crystal	space group	functional	formation energy per atom [eV atom⁻¹]
titanium vanadium oxide (TiV2O7)	Pa-3	HSE06 hybrid DFT	-2.65